Computed values

amorphous InGaZnO4 cooled from the melt at 3 K/ps, In atom (neighbours O at 2.10, 2.11, 2.17, 2.17 and 2.35 Å; H at 2.17 Å; nearest metal Zn at 3.08 Å; 2.17 Å from the defect) at an O vacancy holding one H (charge 0; as H on metal; the missing O was bonded to 2 In, 1 Ga and 1 Zn; nearest metals Zn at 1.9 Å, Ga at 1.9 Å, In at 2.0 Å, In at 2.4 Å and Zn at 3.2 Å) / DFT-r2SCAN (remark: not checked against measurements; a learned potential made the glass; it may ionize in a larger cell; this method's Ga and In couplings were 30 to 70% too small in two measured radicals; the isotropic part lacks core polarization; this form is never the stable one in HSE06) / isotropic ¹¹⁵In hyperfine coupling: 96.0 MHz / principal ¹¹⁵In hyperfine value (smallest in size): 86.0 MHz / principal ¹¹⁵In hyperfine value (middle in size): 89.0 MHz / principal ¹¹⁵In hyperfine value (largest in size): 112 MHz